Relaxed structures from a DFT study of interstitial Hf at the Frank partial of interstitial type in Si (Fd-3m)

They can include metastable forms and reference structures, such as a clean host or a free molecule. Learned potentials proposed many of the starting structures, and made any amorphous part.

The defect in the dipole's cell (HfSi624, charge +1, net moment 1 μB), relaxed in r2SCAN:
625
Lattice="20.0514 -20.3168 -0.0005 20.2121 20.3168 -0.0013 0 0 15.3992" pbc="T T T"
Si 25.354 -12.408 0.021
Si 18.64 -9.77 0.018
Si 14.132 -9.138 0.002
Si 20.886 -9.033 0.039
Si 14.142 -6.752 0.041
Si 18.801 9.023 0.037
Si 25.573 9.238 0.007
Si 21.048 9.778 0.015
Si 14.339 12.39 0.023
Si 25.37 -10.068 0.06
Si 27.657 -9.549 0.105
Si 27.657 -7.173 0.124
Si 20.904 -6.688 0.08
Si 29.929 -6.619 0.142
Si 23.18 -6.026 0.101
Si 16.376 -5.891 0.067
Si 23.212 -3.662 0.142
Si 16.387 -3.513 0.118
Si 11.803 -2.803 0.12
Si 18.666 -2.738 0.13
Si 21.043 2.758 0.124
Si 23.321 3.546 0.125
Si 16.458 3.603 0.138
Si 23.33 5.933 0.061
Si 16.5 5.978 0.099
Si 9.78 6.551 0.132
Si 18.778 6.671 0.077
Si 25.544 6.855 0.067
Si 12.045 7.128 0.119
Si 12.044 9.507 0.104
Si 14.326 10.047 0.059
Si 29.951 -4.239 0.198
Si 25.493 -3.015 0.156
Si 18.713 -0.367 0.192
Si 20.988 0.387 0.209
Si 14.171 2.892 0.166
Si 9.758 4.157 0.176
Si 25.463 -0.642 0.321
Si 14.178 0.473 0.279
Si 11.916 -0.292 0.426
Si 27.784 -0.139 0.53
Si 8.293 -1.329 1.472
Si 31.333 1.354 1.479
Si 6.005 -1.129 1.596
Si 33.631 1.149 1.606
Si 35.836 -1.945 1.746
Si 33.726 -1.115 1.67
Si 5.945 1.131 1.653
Si 3.833 1.956 1.739
Si 37.793 1.98 1.734
Si 22.077 18.357 1.732
Si 19.73 -19.145 1.751
Si 17.553 -15.996 1.835
Si 6.382 -4.748 1.841
Si 8.503 -3.621 1.841
Si 31.159 3.672 1.805
Si 33.291 4.792 1.826
Si 22.124 16.018 1.835
Si 19.929 19.162 1.752
Si 24.113 -16.063 1.87
Si 19.748 -15.207 1.854
Si 26.441 -13.261 1.945
Si 13.082 -13.194 1.864
Si 19.748 -12.877 1.897
Si 15.265 -12.226 1.887
Si 21.984 -12.155 1.92
Si 15.274 -9.867 1.925
Si 10.815 -9.549 1.89
Si 17.502 -9.018 1.947
Si 10.858 -7.174 1.887
Si 33.332 -4.746 1.903
Si 35.622 -4.247 1.872
Si 6.359 4.733 1.899
Si 28.848 7.257 1.885
Si 22.197 9.043 1.943
Si 28.889 9.63 1.892
Si 24.415 9.924 1.931
Si 17.706 12.154 1.919
Si 24.426 12.276 1.889
Si 19.938 12.888 1.896
Si 13.256 13.244 1.949
Si 26.612 13.246 1.867
Si 19.933 15.219 1.854
Si 28.743 -10.46 2.034
Si 22.004 -9.822 1.961
Si 24.281 -9.206 1.988
Si 24.301 -6.847 2.025
Si 17.518 -6.656 1.989
Si 12.982 -6.019 1.971
Si 19.781 -5.889 2.008
Si 12.97 -3.586 2.035
Si 15.232 -2.733 2.05
Si 24.512 2.751 2.023
Si 19.891 3.534 2.048
Si 26.758 3.672 1.989
Si 19.92 5.898 2.005
Si 26.724 6.1 1.974
Si 13.113 6.198 2.047
Si 22.18 6.679 1.987
Si 15.392 6.822 2.021
Si 8.695 7.481 2.043
Si 15.414 9.184 1.986
Si 17.687 9.818 1.96
Si 10.961 10.413 2.036
Si 31.011 -7.532 2.052
Si 26.584 -6.244 2.053
Si 26.617 -3.844 2.091
Si 19.814 -3.523 2.051
Si 22.103 -2.802 2.068
Si 22.135 -0.419 2.128
Si 17.575 0.423 2.125
Si 17.603 2.799 2.065
Si 10.795 3.152 2.135
Si 13.075 3.794 2.082
Si 28.907 -3.251 2.166
Si 15.308 -0.339 2.176
Si 24.403 0.347 2.181
Si 10.878 0.718 2.427
Si 28.848 -0.858 2.539
Si 8.822 -0.062 3.334
Si 30.867 0.076 3.359
Si 5.026 -1.915 3.543
Si 34.626 1.941 3.548
Si 32.535 -1.595 3.593
Si 2.869 -1.152 3.647
Si 36.784 1.172 3.647
Si 7.145 1.599 3.573
Si 20.742 -18.343 3.681
Si 36.833 -1.141 3.67
Si 2.831 1.159 3.663
Si 34.495 4.235 3.744
Si 18.919 18.357 3.682
Si 20.823 -16.002 3.775
Si 23.042 -15.268 3.798
Si 16.455 -15.227 3.762
Si 23.075 -12.957 3.841
Si 16.428 -12.905 3.807
Si 18.641 -12.101 3.826
Si 11.958 -10.217 3.814
Si 9.709 -6.522 3.802
Si 5.176 -4.202 3.756
Si 9.727 -4.135 3.788
Si 32.246 -3.885 3.823
Si 7.445 3.88 3.82
Si 29.968 4.185 3.772
Si 29.992 6.579 3.795
Si 32.126 7.736 3.792
Si 27.74 10.279 3.816
Si 21.05 12.118 3.825
Si 27.784 12.639 3.795
Si 23.257 12.94 3.808
Si 16.616 12.956 3.842
Si 16.642 15.27 3.798
Si 23.22 15.259 3.767
Si 18.855 16.014 3.775
Si 25.355 -12.406 3.871
Si 25.372 -10.066 3.91
Si 18.648 -9.761 3.868
Si 14.119 -9.156 3.852
Si 20.896 -9.017 3.889
Si 14.136 -6.765 3.892
Si 20.921 -6.667 3.929
Si 16.37 -5.897 3.917
Si 27.91 2.836 3.93
Si 23.337 3.53 3.947
Si 23.34 5.917 3.908
Si 16.5 5.977 3.949
Si 18.778 6.671 3.927
Si 25.562 6.825 3.891
Si 18.801 9.022 3.887
Si 25.579 9.214 3.852
Si 21.047 9.777 3.866
Si 14.326 10.046 3.91
Si 14.341 12.39 3.874
Si 27.658 -9.545 3.955
Si 27.657 -7.167 3.974
Si 29.927 -6.607 3.995
Si 23.201 -5.985 3.95
Si 23.244 -3.609 3.991
Si 16.384 -3.518 3.968
Si 25.53 -2.905 4.015
Si 11.802 -2.805 3.97
Si 18.663 -2.741 3.978
Si 18.716 -0.368 4.04
Si 20.991 0.376 4.041
Si 21.054 2.75 3.968
Si 14.171 2.89 4.016
Si 16.458 3.602 3.988
Si 9.759 4.156 4.026
Si 9.78 6.55 3.982
Si 12.046 7.126 3.971
Si 12.046 9.503 3.956
Si 29.945 -4.222 4.051
Si 25.526 -0.479 4.133
Si 14.178 0.472 4.129
Si 11.916 -0.294 4.276
Si 27.782 0.297 4.289
Si 8.293 -1.329 5.321
Si 31.378 1.356 5.345
Si 6.005 -1.128 5.445
Si 33.73 -1.114 5.521
Si 5.944 1.131 5.503
Si 33.666 1.149 5.461
Si 19.726 -19.143 5.602
Si 35.838 -1.948 5.597
Si 3.831 1.956 5.59
Si 37.789 1.982 5.584
Si 22.075 18.361 5.583
Si 19.926 19.164 5.603
Si 24.114 -16.063 5.719
Si 17.548 -15.993 5.684
Si 19.746 -15.205 5.703
Si 13.08 -13.199 5.713
Si 19.751 -12.875 5.746
Si 15.263 -12.226 5.735
Si 10.811 -9.56 5.738
Si 10.857 -7.182 5.735
Si 6.382 -4.749 5.69
Si 33.333 -4.741 5.749
Si 35.625 -4.249 5.721
Si 8.502 -3.622 5.689
Si 31.186 3.66 5.678
Si 6.36 4.734 5.748
Si 33.303 4.791 5.683
Si 28.842 7.231 5.729
Si 28.888 9.611 5.735
Si 24.427 12.27 5.734
Si 19.937 12.888 5.745
Si 26.61 13.245 5.713
Si 19.932 15.219 5.703
Si 22.121 16.023 5.683
Si 26.442 -13.26 5.795
Si 21.986 -12.151 5.769
Si 15.273 -9.869 5.773
Si 22.009 -9.816 5.81
Si 24.285 -9.195 5.835
Si 17.502 -9.018 5.795
Si 17.519 -6.657 5.837
Si 12.98 -6.024 5.819
Si 26.723 6.064 5.807
Si 22.185 6.671 5.83
Si 22.199 9.036 5.791
Si 15.415 9.183 5.836
Si 17.687 9.818 5.809
Si 24.418 9.915 5.77
Si 17.706 12.154 5.769
Si 13.256 13.249 5.797
Si 28.744 -10.459 5.882
Si 31.011 -7.528 5.898
Si 24.308 -6.832 5.871
Si 26.589 -6.22 5.896
Si 19.782 -5.886 5.856
Si 26.626 -3.811 5.93
Si 12.969 -3.589 5.884
Si 19.814 -3.523 5.898
Si 22.102 -2.794 5.916
Si 15.231 -2.735 5.899
Si 24.479 2.748 5.886
Si 17.606 2.797 5.913
Si 19.896 3.53 5.891
Si 26.734 3.617 5.855
Si 13.076 3.792 5.932
Si 19.923 5.894 5.853
Si 13.114 6.195 5.897
Si 15.393 6.821 5.871
Si 8.695 7.481 5.892
Si 10.962 10.416 5.885
Si 28.902 -3.171 5.988
Si 22.128 -0.416 5.973
Si 15.309 -0.341 6.026
Si 17.576 0.421 5.972
Si 24.392 0.35 6.023
Si 10.795 3.151 5.985
Si 28.817 -0.721 6.286
Si 10.878 0.717 6.276
Si 8.822 -0.062 7.183
Si 30.856 0.081 7.208
Si 5.026 -1.913 7.392
Si 32.528 -1.588 7.44
Si 7.146 1.598 7.422
Si 34.634 1.943 7.411
Si 20.739 -18.342 7.533
Si 2.869 -1.151 7.498
Si 36.83 -1.142 7.522
Si 2.828 1.159 7.514
Si 36.789 1.172 7.504
Si 18.917 18.357 7.534
Si 20.824 -16.001 7.622
Si 23.043 -15.267 7.645
Si 16.458 -15.226 7.616
Si 9.709 -6.524 7.649
Si 5.175 -4.2 7.604
Si 9.727 -4.136 7.636
Si 29.966 4.185 7.626
Si 34.5 4.235 7.603
Si 29.989 6.577 7.645
Si 32.125 7.734 7.641
Si 27.785 12.636 7.639
Si 23.254 12.944 7.649
Si 16.643 15.27 7.648
Si 23.218 15.262 7.612
Si 18.856 16.014 7.625
Si 23.076 -12.955 7.69
Si 16.429 -12.904 7.656
Si 25.356 -12.403 7.719
Si 18.642 -12.1 7.674
Si 11.957 -10.218 7.663
Si 18.648 -9.76 7.716
Si 14.119 -9.157 7.7
Si 20.897 -9.016 7.738
Si 14.136 -6.766 7.74
Si 32.252 -3.88 7.671
Si 7.444 3.879 7.67
Si 25.563 6.813 7.724
Si 18.801 9.021 7.736
Si 25.58 9.206 7.69
Si 21.047 9.775 7.711
Si 27.741 10.273 7.657
Si 21.05 12.117 7.673
Si 14.341 12.391 7.721
Si 16.617 12.956 7.692
Si 25.373 -10.061 7.757
Si 27.659 -9.539 7.801
Si 27.657 -7.158 7.816
Si 20.922 -6.665 7.777
Si 29.923 -6.588 7.828
Si 23.202 -5.982 7.798
Si 16.371 -5.898 7.765
Si 23.244 -3.606 7.837
Si 16.384 -3.518 7.816
Si 11.802 -2.806 7.819
Si 18.663 -2.741 7.826
Si 21.046 2.75 7.822
Si 27.895 2.848 7.807
Si 23.324 3.533 7.805
Si 16.46 3.601 7.836
Si 23.337 5.918 7.76
Si 16.501 5.976 7.798
Si 9.78 6.549 7.831
Si 18.779 6.67 7.774
Si 12.047 7.124 7.819
Si 12.046 9.501 7.802
Si 14.326 10.047 7.758
Si 29.945 -4.193 7.864
Si 25.531 -2.901 7.862
Si 18.715 -0.369 7.89
Si 20.989 0.377 7.888
Si 14.173 2.89 7.866
Si 9.759 4.155 7.876
Si 25.518 -0.477 7.975
Si 14.179 0.471 7.979
Si 11.916 -0.294 8.126
Si 27.764 0.317 8.113
Si 8.294 -1.329 9.169
Si 31.363 1.366 9.201
Si 6.006 -1.129 9.295
Si 33.652 1.151 9.316
Si 35.828 -1.945 9.447
Si 33.717 -1.113 9.374
Si 5.944 1.131 9.352
Si 3.832 1.956 9.438
Si 37.789 1.981 9.442
Si 22.077 18.358 9.433
Si 19.726 -19.145 9.456
Si 17.556 -15.994 9.532
Si 6.382 -4.747 9.536
Si 8.503 -3.621 9.537
Si 31.173 3.673 9.539
Si 33.299 4.796 9.537
Si 22.124 16.018 9.534
Si 19.928 19.162 9.453
Si 24.113 -16.063 9.568
Si 19.752 -15.205 9.552
Si 26.441 -13.261 9.643
Si 13.082 -13.193 9.562
Si 19.751 -12.875 9.595
Si 15.266 -12.224 9.584
Si 21.986 -12.151 9.617
Si 15.274 -9.867 9.622
Si 10.814 -9.553 9.586
Si 17.503 -9.018 9.644
Si 10.858 -7.176 9.583
Si 33.333 -4.742 9.597
Si 35.624 -4.248 9.569
Si 6.359 4.733 9.597
Si 28.844 7.245 9.577
Si 22.197 9.042 9.64
Si 28.89 9.622 9.58
Si 24.412 9.929 9.6
Si 17.707 12.153 9.619
Si 24.424 12.28 9.573
Si 19.938 12.887 9.595
Si 13.255 13.247 9.645
Si 26.611 13.247 9.556
Si 19.932 15.219 9.553
Si 28.743 -10.459 9.728
Si 22.008 -9.817 9.659
Si 24.285 -9.198 9.684
Si 31.01 -7.529 9.731
Si 24.306 -6.835 9.718
Si 17.519 -6.656 9.686
Si 26.589 -6.229 9.745
Si 12.982 -6.021 9.668
Si 19.782 -5.887 9.705
Si 12.97 -3.587 9.734
Si 19.813 -3.524 9.746
Si 15.232 -2.734 9.748
Si 24.486 2.745 9.734
Si 19.893 3.534 9.742
Si 26.723 3.654 9.718
Si 19.922 5.898 9.703
Si 26.719 6.091 9.653
Si 13.114 6.197 9.747
Si 22.182 6.676 9.678
Si 15.393 6.821 9.719
Si 8.695 7.481 9.74
Si 15.415 9.184 9.684
Si 17.688 9.818 9.659
Si 10.961 10.415 9.726
Si 26.624 -3.821 9.772
Si 28.913 -3.215 9.825
Si 22.102 -2.799 9.764
Si 22.129 -0.42 9.82
Si 17.577 0.423 9.822
Si 17.604 2.798 9.766
Si 10.795 3.152 9.835
Si 13.076 3.793 9.781
Si 15.309 -0.34 9.877
Si 24.393 0.343 9.873
Si 28.868 -0.77 10.044
Si 10.878 0.718 10.126
Si 8.823 -0.063 11.033
Si 30.852 0.087 11.072
Si 5.028 -1.917 11.242
Si 32.516 -1.593 11.294
Si 2.872 -1.153 11.348
Si 7.146 1.598 11.271
Si 34.616 1.941 11.27
Si 20.744 -18.343 11.382
Si 36.829 -1.143 11.369
Si 2.832 1.158 11.364
Si 36.776 1.17 11.357
Si 34.511 4.237 11.446
Si 18.917 18.356 11.382
Si 20.824 -16.003 11.474
Si 23.042 -15.269 11.496
Si 16.466 -15.226 11.462
Si 23.074 -12.958 11.54
Si 16.43 -12.904 11.504
Si 18.642 -12.102 11.523
Si 11.965 -10.199 11.513
Si 14.125 -9.147 11.55
Si 7.573 -7.666 11.487
Si 9.711 -6.516 11.497
Si 5.178 -4.205 11.454
Si 9.728 -4.131 11.485
Si 32.254 -3.888 11.521
Si 7.444 3.88 11.519
Si 29.973 4.251 11.49
Si 30.009 6.628 11.495
Si 25.541 6.874 11.542
Si 32.141 7.76 11.49
Si 25.57 9.253 11.526
Si 27.742 10.292 11.5
Si 21.051 12.119 11.523
Si 23.26 12.936 11.502
Si 16.616 12.956 11.541
Si 16.641 15.271 11.498
Si 23.221 15.256 11.464
Si 18.855 16.014 11.474
Si 25.354 -12.408 11.568
Si 25.37 -10.068 11.606
Si 18.646 -9.763 11.565
Si 27.657 -9.55 11.65
Si 20.894 -9.023 11.587
Si 14.139 -6.758 11.59
Si 20.915 -6.674 11.626
Si 23.194 -6.002 11.649
Si 16.373 -5.894 11.615
Si 23.327 3.537 11.637
Si 23.335 5.929 11.611
Si 16.5 5.978 11.648
Si 18.778 6.671 11.625
Si 18.801 9.022 11.586
Si 21.047 9.778 11.562
Si 14.326 10.047 11.607
Si 14.34 12.39 11.57
Si 27.656 -7.173 11.663
Si 29.927 -6.618 11.668
Si 29.954 -4.239 11.703
Si 23.229 -3.63 11.684
Si 16.385 -3.516 11.666
Si 25.517 -2.961 11.719
Si 11.803 -2.802 11.668
Si 18.664 -2.74 11.675
Si 18.713 -0.369 11.742
Si 20.99 0.384 11.728
Si 21.045 2.756 11.674
Si 14.171 2.891 11.716
Si 27.901 2.994 11.666
Si 16.458 3.603 11.687
Si 9.758 4.157 11.725
Si 9.78 6.551 11.681
Si 12.045 7.128 11.668
Si 12.044 9.507 11.651
Si 25.481 -0.558 11.814
Si 14.179 0.473 11.829
Si 27.833 0.047 11.926
Si 11.916 -0.292 11.976
Si 8.294 -1.33 13.02
Si 6.006 -1.13 13.145
Si 31.319 1.356 13.073
Si 33.718 -1.117 13.222
Si 5.946 1.13 13.202
Si 33.622 1.146 13.171
Si 19.728 -19.146 13.303
Si 35.83 -1.946 13.294
Si 3.834 1.956 13.288
Si 37.791 1.979 13.287
Si 22.078 18.356 13.282
Si 19.929 19.161 13.302
Si 24.114 -16.063 13.419
Si 17.552 -15.996 13.385
Si 19.748 -15.208 13.403
Si 13.09 -13.186 13.409
Si 19.747 -12.879 13.446
Si 15.272 -12.221 13.433
Si 10.822 -9.529 13.435
Si 10.861 -7.161 13.433
Si 6.383 -4.75 13.389
Si 33.333 -4.747 13.45
Si 35.623 -4.248 13.42
Si 8.504 -3.622 13.389
Si 31.203 3.682 13.37
Si 6.359 4.734 13.448
Si 33.32 4.802 13.376
Si 28.873 7.312 13.426
Si 28.893 9.67 13.431
Si 24.428 12.272 13.433
Si 19.938 12.888 13.445
Si 26.614 13.243 13.412
Si 19.932 15.219 13.403
Si 22.125 16.017 13.384
Si 26.441 -13.26 13.494
Si 21.983 -12.158 13.468
Si 15.277 -9.863 13.472
Si 22.002 -9.825 13.51
Si 24.279 -9.212 13.534
Si 17.505 -9.015 13.494
Si 17.52 -6.653 13.536
Si 12.986 -6.013 13.519
Si 26.672 3.941 13.483
Si 26.695 6.29 13.497
Si 22.18 6.68 13.531
Si 22.198 9.044 13.49
Si 15.414 9.185 13.535
Si 17.687 9.819 13.509
Si 24.419 9.918 13.467
Si 17.706 12.154 13.469
Si 13.256 13.244 13.495
Si 28.743 -10.46 13.58
Si 31.009 -7.526 13.59
Si 24.296 -6.854 13.57
Si 26.581 -6.263 13.595
Si 19.784 -5.887 13.556
Si 26.619 -3.87 13.625
Si 12.971 -3.582 13.584
Si 19.812 -3.519 13.598
Si 22.109 -2.808 13.618
Si 15.234 -2.731 13.599
Si 17.602 2.8 13.615
Si 24.493 2.834 13.592
Si 19.891 3.535 13.594
Si 13.075 3.794 13.631
Si 19.92 5.899 13.553
Si 13.113 6.199 13.596
Si 15.392 6.822 13.57
Si 8.695 7.481 13.591
Si 10.96 10.417 13.58
Si 28.921 -3.323 13.674
Si 22.09 -0.418 13.68
Si 15.309 -0.338 13.726
Si 24.381 0.28 13.742
Si 17.577 0.425 13.674
Si 10.794 3.153 13.685
Hf 26.913 1.261 13.939
Si 10.878 0.718 13.976
Si 28.865 -0.98 14.057
Si 8.823 -0.063 14.883
Si 30.829 0.031 14.923
Si 5.027 -1.917 15.092
Si 32.531 -1.607 15.144
Si 7.147 1.598 15.122
Si 34.622 1.939 15.106
Si 20.744 -18.344 15.23
Si 2.871 -1.153 15.197
Si 36.83 -1.143 15.217
Si 2.832 1.158 15.213
Si 36.781 1.17 15.201
Si 18.918 18.356 15.231
Si 20.824 -16.003 15.324
Si 23.042 -15.269 15.346
Si 16.459 -15.229 15.315
Si 7.573 -7.671 15.346
Si 5.178 -4.204 15.305
Si 9.728 -4.132 15.338
Si 34.502 4.233 15.299
Si 30.021 4.347 15.285
Si 30.036 6.691 15.345
Si 32.162 7.79 15.338
Si 16.641 15.271 15.349
Si 23.221 15.256 15.315
Si 18.855 16.014 15.324
Si 23.073 -12.958 15.391
Si 16.425 -12.908 15.357
Si 18.637 -12.108 15.375
Si 11.974 -10.179 15.362
Si 9.711 -6.518 15.352
Si 32.251 -3.896 15.374
Si 27.955 3.198 15.395
Si 7.444 3.88 15.37
Si 27.743 10.286 15.367
Si 21.051 12.119 15.373
Si 23.259 12.937 15.355
Si 16.615 12.957 15.391
